DFT results

Formula; Space group; System; Functional; Remark; Result; experimental value
O3 Si1 Sr1; #2; -; r2SCAN; -; "shear modulus 39 GPa; Young's modulus 102 GPa"; -
NiWO4; P21/c; -; r2SCAN; -; "density 7.86 g/cm³; energy above competing phases 85 meV/atom; cohesive energy 5.90 eV/atom"; -
As1 Be2 P3 Sn2; #5; -; HSE06; -; calculated band gap 1.46 eV; -
Cu4 S3 Te1; #31; -; r2SCAN; "without scattering by electrons; metallic, and in good metals electrons carry most of the heat; the lattice part leaves out scattering by electrons, so may be too high"; "lattice thermal conductivity along a at 300 K by the Boltzmann equation in r2SCAN 3.28 W/(m K); lattice thermal conductivity along b at 300 K by the Boltzmann equation in r2SCAN 2.88 W/(m K); lattice thermal conductivity along c at 300 K by the Boltzmann equation in r2SCAN 5.92 W/(m K); mean lattice thermal conductivity with one isotope of each element at 300 K by the Boltzmann equation in r2SCAN 4.08 W/(m K); lattice thermal conductivity in its best direction at 300 K by the Boltzmann equation in r2SCAN 5.92 W/(m K)"; -
Ba2 Ca1 O15 Sr2 Ti5; #6; -; r2SCAN; -; volume 12.3 Å³ per atom; -
Ir2AgGa; P4/mmm; -; r2SCAN, from the Fermi surface; -; mean plasma frequency 6.56 eV; -
B4 Mo1 Y1; #55; -; HSE06; -; calculated band gap 0.52 eV; band gap = 0.28 eV (resistivity vs temperature)
As3 K1 Si3; #55; temperature: 300; Boltzmann equation in the hybrid HSE06; -; "mean lattice thermal conductivity at 300 K by the Boltzmann equation in HSE06 2.14 W/(m K); lattice thermal conductivity in its worst direction at 300 K by the Boltzmann equation in HSE06 0.48 W/(m K); ratio of the best direction's lattice thermal conductivity to the worst's at 300 K by the Boltzmann equation in HSE06 10.19; mean width of the phonons, as a share of their frequency, at 300 K by the Boltzmann equation in HSE06 1.96 %; share of the lattice thermal conductivity that is tunnelling between modes at 300 K by the Boltzmann equation in HSE06 6.30 %"; -